{"compound": "Al4NPSb2", "space_group": "Pm, No. 6", "method": "DFT-r2SCAN", "near-Fermi-level density of states (DOS, window half-width ≈ 0.2 eV) [states/eV per atom]": 0.100}
{"compound": "ScCu2", "space_group": "P6/mmm, No. 191", "method": "DFT-PBEsol", "near-Fermi-level density of states (DOS, window half-width ≈ 0.2 eV) [states/eV per atom]": 0.721, "average band velocity magnitude at EF [10⁵ m/s]": 4.470, "direction-averaged Drude plasma frequency [eV]": 5.526, "intraband plasma energy for polarisation parallel to the basal plane [eV]": 5.988, "Drude plasma energy ħω_p along the c axis [eV]": 4.460, "orientationally averaged ρλ figure of merit [10⁻¹⁶ Ω m²]": 8.513}
{"compound": "YScZr", "space_group": "I4mm, No. 107", "method": "rVV10", "near-Fermi-level density of states (DOS, window half-width ≈ 0.2 eV) [states/eV per atom]": 1.495, "average band velocity magnitude at EF [10⁵ m/s]": 2.377}
{"compound": "Zr2HfGa5", "space_group": "I4mm, No. 107", "method": "DFT (LDA)", "near-Fermi-level density of states (DOS, window half-width ≈ 0.2 eV) [states/eV per atom]": 0.433}
{"compound": "ordered W1.5Mo1.5Pt", "space_group": "P-4m2, No. 115", "method": "LDA (VWN)", "near-Fermi-level density of states (DOS, window half-width ≈ 0.2 eV) [states/eV per atom]": 0.819}
{"compound": "MnNi7", "space_group": "Fm-3m, No. 225", "system": "under biaxial strain of -1.5% in the (001) plane", "method": "DFT (LDA)", "near-Fermi-level density of states (DOS, window half-width ≈ 0.2 eV) [states/eV per atom]": 1.454, "spin polarisation near the Fermi level [%]": -44.19, "largest local spin magnetic moment μ_spin [μ_B]": 2.990}
{"compound": "B19 WIr", "system": "-2.25% (010) biaxial strain, out-of-plane dimension fixed", "method": "r²SCAN+rVV10", "near-Fermi-level density of states (DOS, window half-width ≈ 0.2 eV) [states/eV per atom]": 0.555, "average band velocity magnitude at EF [10⁵ m/s]": 6.280, "total energy per atom referenced to zero strain [meV atom⁻¹]": 45.83, "mean in-plane stress σ∥ (positive = tensile) [GPa]": -23.00}
{"compound": "Ti2FeIr2PdAl2", "space_group": "P-4m2, No. 115", "system": "under biaxial strain of +1% in the (001) plane", "method": "LAK", "near-Fermi-level density of states (DOS, window half-width ≈ 0.2 eV) [states/eV per atom]": 0.430, "spin polarisation near the Fermi level [%]": 17.26, "largest local spin magnetic moment μ_spin [μ_B]": 1.948}